compound	symmetry	method	volume [Å³ per atom]
Ba3SrO4	Pm-3m	r²SCAN	20.4
LiGe2N3	Cmc21	r²SCAN	11.1